PBEsol ΔSCF on r2SCAN+rVV10 geometries gives a C atom (in C12H29N3Ta; bonded to 2 H, N and C; one of 4 alike) of the adsorbed product of the step O-H* + Ta(NtBu)(NEt2)3 → O-Ta(NtBu)(NEt2)2* + HNEt2 on amorphous HfO2 with 6.7 OH groups/nm² (adsorption density 0.84 nm⁻²) (remark: not checked against measurements; one small patch, and a learned potential made the glass; the product may have lower forms) a core-level C 1s binding-energy shift (relative to C bonded to 2 H, N and C in gaseous Ta(NtBu)(NEt2)3, a mean over 6 such atoms) of -0.88 eV.